DFT results

| crystal | symmetry | system | functional | calculated band gap [eV] |
|---|---|---|---|---|
| Co2Pd2BiSbAs2 | Pmm2, no. 25 | (1,1) superlattice | SCAN | 0.00 |